{"formula": "monoclinic Na4La2TcReN8", "sg": "#5", "xc": "DFT-PBEsol", "energy of formation [eV/atom]": -0.6}
{"formula": "tetragonal Sc6CoNiIn4", "sg": "#139", "xc": "DFT-r2SCAN", "energy of formation [eV/atom]": -0.5}
{"formula": "tetragonal Ir3RhIn4", "sg": "#139", "xc": "DFT-PBEsol", "energy of formation [eV/atom]": -0.1}
{"formula": "orthorhombic CaMgAuIn", "sg": "#36", "xc": "TM", "remark": "doubtful: it includes the strain energy of another functional's geometry", "energy of formation [eV/atom]": -0.5}